DFT results

1. CoCu₆Al in P4/mmm, neutral Al-site vacancy, 32-atom cell, chemical potentials of the pure elements: PET-OMat-S (machine-learned potential) E_f 1.79 eV